r2SCAN predicts that LaPtCuGa5 [Imm2] has an imaginary part of the interband dielectric function at 3 eV of 15 and an imaginary part of the interband dielectric function at 5 eV of 7.7. r2SCAN predicts that La2NiGa [P21/m] has an imaginary part of the interband dielectric function at 3 eV of 13 and an imaginary part of the interband dielectric function at 5 eV of 6.1. r2SCAN predicts that La2Ni5B4 [C2/m] has an imaginary part of the interband dielectric function at 0.5 eV of 40, an imaginary part of the interband dielectric function at 0.75 eV of 35, an imaginary part of the interband dielectric function at 1 eV of 32, an imaginary part of the interband dielectric function at 1.25 eV of 27, an imaginary part of the interband dielectric function at 1.5 eV of 25 and an imaginary part of the interband dielectric function at 2 eV of 18. r2SCAN predicts that V3CoNi2 [P4/mmm] has an imaginary part of the interband dielectric function at 0.5 eV of 64, an imaginary part of the interband dielectric function at 0.75 eV of 51, an imaginary part of the interband dielectric function at 1 eV of 50, an imaginary part of the interband dielectric function at 1.25 eV of 43, an imaginary part of the interband dielectric function at 1.5 eV of 37 and an imaginary part of the interband dielectric function at 2 eV of 29.